compound, system, functional, remark, result
"2×1-reconstructed Si(001), otherwise H-terminated", "reaction AsH3(g) → AsH2* + H* (dissociative adsorption) at neighbouring atoms of two dimers in one row (bare Si and bare Si), 2.36 nm² cell", HSE06-D3(BJ)//r²SCAN+rVV10, not checked against measurements, adsorption energy before reaction (negative if bound) -0.89 eV; reaction energy (from the separated reactants to the product) -2.85 eV
"Si0.5Ge0.5 (001) 2x1, clean, fully strained to Si, in-plane strain −2.0%", "reaction BH3(g) → BH2* + H* (dissociative adsorption) at the two atoms of one dimer (bare Si and bare Si), 2.36 nm² cell", RPBE//r²SCAN+rVV10, not checked against measurements; one random arrangement of the alloy, adsorption energy before reaction (negative if bound) -1.55 eV; reaction energy (from the separated reactants to the product) -1.49 eV
α-cristobalite SiO2(101) with 4.9 single silanols per nm², "reaction O-WF5* + H2O2 → O-WF4(OOH)* + HF (co-reactant's ligand exchange; following O-H* + WF6 → O-WF5* + HF; the grafted W is bonded to one O of the surface), 1.63 nm² cell", ωB97M-V//r²SCAN+rVV10, not checked against measurements, "adsorption energy before reaction (negative if bound) -0.68 eV; reaction energy (from the separated reactants to the separated products) 0.41 eV; reaction energy (from the separated reactants to the separated products, at the best site found) 0.08 eV; reaction energy (from the separated reactants to the adsorbed products, before desorption) 0.30 eV; desorption energy of the gaseous product 0.12 eV"
amorphous Si3N4 with 4.3 F and 4.3 NH per nm², "etch step (*N)2SiF2 + FNO(g) → (*N)SiF3 + *N(NO) (FNO breaking the Si-N back bond; once the site has reacted with 1 HF), at the Si that starts bonded to F at 1.58, F at 1.58, N at 1.72 and N at 1.74 Å, whose 1.72 Å bond breaks, 1.16 nm² cell", RPBE//r²SCAN+rVV10, "not checked against measurements; one patch of a glass that a learned potential made; one site of one small amorphous model; the surface is metastable, as it has a lower form", "adsorption energy before reaction (negative if bound) -0.05 eV; reaction energy (from the separated reactants to the product, at the best site found) -0.89 eV"
"Ge(111), with one Cl on each top Ge atom", "etch step (*Ge)3GeCl + H2O(g) → (*Ge)2GeCl(OH) + *GeH (H2O breaking the Ge-Ge back bond), 1.25 nm² cell", RPBE//r²SCAN+rVV10, not checked against measurements, adsorption energy before reaction (negative if bound) 0.04 eV; reaction energy (from the separated reactants to the product) 1.75 eV
"hydroxylated (0001) surface of wurtzite-type ZnO, bearing 5.6 bridging OH groups per square nanometre", "reaction O-H* + WF6 → O-WF5* + HF (first ligand exchange), 1.08 nm² cell", HSE06-D3(BJ)//r²SCAN+rVV10, not checked against measurements; a more strongly bound state lies off this path; other bonds change too; the polar slab has an unscreened field, adsorption energy before reaction (negative if bound) -3.02 eV
hydroxylated m-ZrO2(-111) (4.5 bridging OH nm⁻²), "reaction O-H* + SiH2(NEt2)2 → O-SiH2(NEt2)* + HNEt2 (first ligand exchange), 1.33 nm² cell", HSE06-D3(BJ)//r²SCAN+rVV10, not checked against measurements, "adsorption energy before reaction (negative if bound) -2.33 eV; reaction energy (from the separated reactants to the separated products) -0.83 eV; reaction energy (from the separated reactants to the separated products, at the best site found) -1.54 eV"
"GaN(0001), with OH on three in four of the top Ga atoms and H2O on the rest", "reaction O-H* + SiMe3(NMe2) → O-SiMe3* + HNMe2 (first ligand exchange), 1.05 nm² cell", rev-vdW-DF2//r²SCAN+rVV10, not checked against measurements; the polar slab has an unscreened field, "adsorption energy before reaction (negative if bound) -0.59 eV; reaction energy (from the separated reactants to the separated products) -0.44 eV; reaction energy (from the separated reactants to the adsorbed products, before desorption) -0.72 eV; desorption energy of the gaseous product 0.28 eV"
"α-Al2O3(0001), hydroxylated, 15.3 bridging OH groups/nm²", "reaction O-H* + HfI4 → O-HfI3* + HI (first ligand exchange), 1.37 nm² cell", HSE06-D3(BJ)//r²SCAN+rVV10, not checked against measurements; a more strongly bound state lies off this path, adsorption energy before reaction (negative if bound) -2.89 eV